{"formula": "trigonal Nb2SSeTe2", "sg": "P3m1", "case": "P3m1 atomic arrangement with 27% mixed pairs", "xc": "MACE-MPA-0 (machine-learned potential)", "remark": "doubtful: it includes the strain energy of another functional's geometry", "relative energy vs. the P3m1 ordering with 8% heteroatomic pairs [meV per atom]": 8.436}